LAK gives GeSi3Ti3Zr in Pm a calculated band gap of 0.00 eV.
HSE06@PBE predicts that cubic perovskite InLaO3 has a calculated band gap of 3.64 eV.
r²SCAN predicts that C3GeSi4 in P-43m (+2% uniaxial strain along [111]) has a calculated band gap of 0.00 eV.
SCAN predicts that GeHf2Si3Zr2 in Pm (+2.4% biaxial strain in the (001) plane, other dimensions held) has a calculated band gap of 0.00 eV.
LDA gives BaCuFTe in P4/nmm a calculated band gap of 0.77 eV. In the lab, it shows a band gap of 2.3 eV (298 K, bulk sample).
HSE gives Ni3Pb2S2 in R-3m (-1.5% biaxial strain in the (0001) plane) a calculated band gap of 0.00 eV.
GW (G0W0@PBE) gives O2Zr in P42/nmc (-1.2% biaxial strain in the (110) plane) a calculated band gap of 5.42 eV. Experimentally, unstrained O2Zr (tetragonal, P42/nmc) has a band gap of 5.8 eV.
GW (G0W0@PBE) predicts that AlGaIn2O6 in P-6m2 has a calculated band gap of 3.07 eV.
PW91 predicts that a sheet of ordered MoSe0.5S1.5 has a calculated band gap of 1.56 eV.
HSE06@PBE gives ordered InSe0.5S0.5 in P3m1 a calculated band gap of 1.08 eV.
HSE gives SrCaPbTiO6 in I-4 (-0.75% biaxial strain in the (001) plane) a calculated band gap of 3.22 eV.
GFN1-xTB (tight binding) gives anti-CdI2-type OTi2 (-4.5% biaxial strain in the (0001) plane, other dimensions held) a calculated band gap of 0.00 eV.